{"formula": "Sr-Pd-Sn compound Sr2PdSn6", "sg": "Amm2, No. 38", "xc": "r2SCAN meta-GGA", "N(EF) [per eV per atom]": 0.36}